Calculated properties

With LAK on r²SCAN geometries, we obtain for a Zn atom (bonded to 4 O; 3.09 Å from the defect) at an O vacancy holding two H (charge +2; as one H on metal and a hydroxyl; the missing O was bonded to 3 In; nearest metals In at 2.0 Å, In at 2.2 Å, In at 2.2 Å, Ga at 3.0 Å and Zn at 3.1 Å) in amorphous multicomponent oxide with In, Ga and Zn cations in a mole ratio of 4:2:3 (remark: such values missed their lab check; a learned potential made the glass) a ⁶⁷Zn C_Q of 21.2 MHz.